First-principles data

HSE06 on r2SCAN geometries run on a-In–Ga–Zn–O with cation ratio In:Ga:Zn = 2:3:1, Zn atom (bonded to 5 O; 3.81 Å from the defect) at interstitial H (charge -1; as H on metal; nearest metals Zn at 1.6 Å, Zn at 1.8 Å, In at 2.6 Å, Ga at 3.1 Å and Ga at 3.4 Å) (remark: such values missed their lab check; a learned potential made the glass; usually not the lowest form at this charge; includes a lasting rearrangement of the glass) finished: C_Q (e²qQ/h) of ⁶⁷Zn = -16.6 MHz
DFT-r2SCAN run on amorphous indium-zinc oxide (1:2 In:Zn), Zn atom (bonded to 4 O; 3.43 Å from the defect) at interstitial H (charge -1; as H on metal; nearest metals Zn at 1.9 Å, In at 1.9 Å, Zn at 1.9 Å, Zn at 3.2 Å and Zn at 3.2 Å) (remark: such values missed their lab check; a learned potential made the glass; usually not the lowest form at this charge; includes a lasting rearrangement of the glass; the sign means little, as η is near 1) finished: C_Q (e²qQ/h) of ⁶⁷Zn = -10.3 MHz, quadrupolar asymmetry = 0.98
HSE06 on r2SCAN geometries run on amorphous indium-zinc oxide (1:5 In:Zn), Zn atom (bonded to 5 O; 3.47 Å from the defect) at interstitial H (charge -1; as H on metal; nearest metals Zn at 1.7 Å, In at 1.9 Å, Zn at 2.7 Å, Zn at 2.8 Å and Zn at 3.0 Å) (remark: such values missed their lab check; a learned potential made the glass; usually not the lowest form at this charge; includes a lasting rearrangement of the glass; the sign means little, as η is near 1) finished: C_Q (e²qQ/h) of ⁶⁷Zn = -12.1 MHz
r2SCAN with semicore states run on amorphous In-Ga-Zn oxide (In:Ga:Zn = 3:2:1), Zn atom (bonded to 5 O at 1.92 to 2.46 Å), defect-free, quenched sample 4 (remark: such values missed their lab check; a learned potential made the glass) finished: C_Q (e²qQ/h) of ⁶⁷Zn = -28.5 MHz
LAK on r2SCAN geometries run on amorphous gallium-zinc oxide (1:5 Ga:Zn), Zn atom (bonded to 4 O at 1.90 to 2.09 Å) (the lower in coupling of 2 such), defect-free, quenched sample 5 (remark: such values missed their lab check; a learned potential made the glass) finished: C_Q (e²qQ/h) of ⁶⁷Zn = -26.4 MHz
HSE06 on r2SCAN geometries run on amorphous indium-zinc oxide (1:3 In:Zn), Zn atom (bonded to 4 O; 2.49 Å from the defect) at two interstitial H from a split H2 (charge 0; as one H on metal and a hydroxyl; the metals nearest to either H are Zn at 1.6 Å, Zn at 1.7 Å, Zn at 2.5 Å, Zn at 2.5 Å and In at 2.7 Å) (remark: such values missed their lab check; a learned potential made the glass; includes a lasting rearrangement of the glass) finished: C_Q (e²qQ/h) of ⁶⁷Zn = -15.5 MHz
LAK on r2SCAN geometries run on a-In–Ga–Zn–O with cation ratio In:Ga:Zn = 2:1:2, Zn atom (bonded to 4 O at 1.98 to 2.11 Å), defect-free, quenched sample 6 (remark: such values missed their lab check; a learned potential made the glass) finished: C_Q (e²qQ/h) of ⁶⁷Zn = 26.6 MHz
LAK on r2SCAN geometries run on a-In–Ga–Zn–O with cation ratio In:Ga:Zn = 1:2:1, Zn atom (bonded to 4 O; 2.95 Å from the defect) at an O vacancy holding one H (charge +1; as H on metal; the missing O was bonded to 1 In and 2 Ga; nearest metals Ga at 1.8 Å, In at 2.3 Å, Zn at 2.8 Å, Zn at 2.8 Å and Zn at 3.1 Å) (remark: such values missed their lab check; a learned potential made the glass) finished: C_Q (e²qQ/h) of ⁶⁷Zn = 18.3 MHz
LAK on r2SCAN geometries run on amorphous indium-zinc oxide (1:1 In:Zn), Zn atom (bonded to 4 O at 1.93 to 2.00 Å), defect-free, quenched sample 7 (remark: such values missed their lab check; a learned potential made the glass) finished: C_Q (e²qQ/h) of ⁶⁷Zn = 17.2 MHz
LAK on r2SCAN geometries run on amorphous gallium-zinc oxide (5:1 Ga:Zn), Zn atom (bonded to 5 O; to 4 O without the defect; 3.56 Å from the defect) at an O vacancy holding one H (charge +1; as H on metal; the missing O was bonded to 3 Ga; nearest metals Ga at 1.6 Å, Ga at 1.9 Å, Ga at 2.3 Å, Ga at 3.2 Å and Ga at 3.6 Å) (remark: such values missed their lab check; a learned potential made the glass; includes a lasting rearrangement of the glass) finished: C_Q (e²qQ/h) of ⁶⁷Zn = 10.5 MHz
DFT-r2SCAN run on amorphous gallium-zinc oxide (1:2 Ga:Zn), Zn atom (bonded to 4 O; 3.70 Å from the defect) at an O vacancy with one H 2.1 Å away (charge +1; as H on metal; the missing O was bonded to 3 Ga; the metals nearest to the vacant site are Ga at 1.9 Å, Ga at 2.2 Å, Ga at 2.4 Å, Zn at 2.6 Å and Zn at 2.7 Å) (remark: such values missed their lab check; a learned potential made the glass) finished: C_Q (e²qQ/h) of ⁶⁷Zn = 18.5 MHz, quadrupolar asymmetry = 0.15
r2SCAN with semicore states run on amorphous InGaZnO4 (cooled at 3 K/ps), Zn atom (bonded to 4 O at 1.91 to 2.07 Å), defect-free, quenched sample 6 (remark: such values missed their lab check; a learned potential made the glass) finished: C_Q (e²qQ/h) of ⁶⁷Zn = -25.3 MHz
DFT-r2SCAN run on a-In–Ga–Zn–O with cation ratio In:Ga:Zn = 5:1:3, Zn atom (bonded to 4 O; 2.88 Å from the defect) at an O vacancy holding one H (charge -1; as H on metal; the missing O was bonded to 3 In and 1 Zn; nearest metals In at 1.6 Å, In at 2.0 Å, Zn at 2.1 Å, In at 2.7 Å and In at 3.4 Å) (remark: such values missed their lab check; a learned potential made the glass; it may ionize in a larger cell; metals trap two of the electrons, and in HSE06 such forms are almost never as stable as charge +1; the sign means little, as η is near 1) finished: C_Q (e²qQ/h) of ⁶⁷Zn = 15.9 MHz, quadrupolar asymmetry = 0.99
LAK on r2SCAN geometries run on amorphous gallium-zinc oxide (1:1 Ga:Zn), Zn atom (bonded to 5 O; 3.70 Å from the defect) at an O vacancy with one H 2.2 Å away (charge -1; as H on metal; the missing O was bonded to 1 Ga and 3 Zn; the metals nearest to the vacant site are Ga at 1.5 Å, Zn at 1.7 Å, Zn at 1.8 Å, Zn at 2.0 Å and Ga at 3.3 Å) (remark: such values missed their lab check; a learned potential made the glass; metals trap two of the electrons) finished: C_Q (e²qQ/h) of ⁶⁷Zn = -18.5 MHz
DFT-r2SCAN run on a-In–Ga–Zn–O with cation ratio In:Ga:Zn = 1:1:4, Zn atom (bonded to 4 O and 1 H; to 4 O without the defect; 2.16 Å from the defect) at interstitial H (charge -1; as H on metal; nearest metals In at 1.8 Å, In at 2.1 Å, Zn at 2.2 Å, Zn at 2.4 Å and Zn at 3.2 Å) (remark: such values missed their lab check; a learned potential made the glass; usually not the lowest form at this charge) finished: C_Q (e²qQ/h) of ⁶⁷Zn = 24.0 MHz, quadrupolar asymmetry = 0.77
HSE06 on r2SCAN geometries run on a-In–Ga–Zn–O with cation ratio In:Ga:Zn = 1:3:2, Zn atom (bonded to 4 O; to 5 O without the defect; 1.95 Å from the defect) at an O vacancy (charge 0; the missing O was bonded to 2 Ga and 1 Zn; nearest metals Ga at 1.5 Å, Ga at 1.5 Å, Zn at 2.0 Å, Ga at 2.9 Å and Zn at 3.5 Å) (remark: such values missed their lab check; a learned potential made the glass) finished: C_Q (e²qQ/h) of ⁶⁷Zn = 35.5 MHz
LAK on r2SCAN geometries run on a-In–Ga–Zn–O with cation ratio In:Ga:Zn = 2:1:3, Zn atom (neighbours O at 1.95, 2.01 and 2.02 Å; H at 1.68 Å; nearest metal Zn at 2.67 Å; 1.68 Å from the defect) at interstitial H (charge -1; as H on metal; nearest metals Zn at 1.7 Å, Zn at 1.9 Å, Zn at 2.5 Å, Zn at 2.8 Å and Zn at 3.1 Å) (remark: such values missed their lab check; a learned potential made the glass; usually not the lowest form at this charge; includes a lasting rearrangement of the glass) finished: C_Q (e²qQ/h) of ⁶⁷Zn = 17.6 MHz, quadrupolar asymmetry = 0.53
HSE06 on r2SCAN geometries run on a-In–Ga–Zn–O with cation ratio In:Ga:Zn = 1:3:6, Zn atom (bonded to 4 O; 3.57 Å from the defect) at an O vacancy holding one H (charge +1; as H on metal; the missing O was bonded to 1 Ga and 3 Zn; nearest metals Zn at 1.8 Å, Zn at 1.8 Å, Zn at 2.7 Å, Zn at 2.9 Å and Ga at 2.9 Å) (remark: such values missed their lab check; a learned potential made the glass; includes a lasting rearrangement of the glass) finished: C_Q (e²qQ/h) of ⁶⁷Zn = -17.4 MHz
DFT-r2SCAN run on amorphous indium-zinc oxide (2:1 In:Zn), Zn atom (bonded to 4 O; 2.59 Å from the defect) at interstitial H (charge -1; as a hydroxyl; nearest metals Zn at 2.5 Å, Zn at 2.6 Å, Zn at 2.6 Å, In at 2.7 Å and In at 2.8 Å) (remark: such values missed their lab check; a learned potential made the glass; it may ionize in a larger cell; metals trap two of the electrons, and in HSE06 such forms are almost never as stable as charge +1) finished: C_Q (e²qQ/h) of ⁶⁷Zn = 34.5 MHz, quadrupolar asymmetry = 0.59
LAK on r2SCAN geometries run on amorphous indium-zinc oxide (5:1 In:Zn), Zn atom (bonded to 4 O at 1.89 to 2.12 Å), defect-free, quenched sample 5 (remark: such values missed their lab check; a learned potential made the glass; the sign means little, as η is near 1) finished: C_Q (e²qQ/h) of ⁶⁷Zn = -15.4 MHz
DFT-r2SCAN run on a-In–Ga–Zn–O with cation ratio In:Ga:Zn = 4:2:3, Zn atom (bonded to 5 O; 3.48 Å from the defect) at an O vacancy (charge 0; the missing O was bonded to 1 In, 1 Ga and 1 Zn; nearest metals Ga at 1.7 Å, Zn at 1.9 Å, In at 2.4 Å, Zn at 3.0 Å and Zn at 3.5 Å) (remark: such values missed their lab check; a learned potential made the glass; the sign means little, as η is near 1) finished: C_Q (e²qQ/h) of ⁶⁷Zn = -7.0 MHz, quadrupolar asymmetry = 0.97
LAK on r2SCAN geometries run on a-In–Ga–Zn–O with cation ratio In:Ga:Zn = 1:4:1, Zn atom (bonded to 4 O at 1.91 to 1.98 Å), defect-free, quenched sample 7 (remark: such values missed their lab check; a learned potential made the glass) finished: C_Q (e²qQ/h) of ⁶⁷Zn = 17.1 MHz